Computed values

DFT (PBEsol) run on MnZn in Pm-3m, no. 221, neutral antisite Zn on the Mn sublattice, 32-atom cell, Mn-rich finished: formation energy = -0.20 eV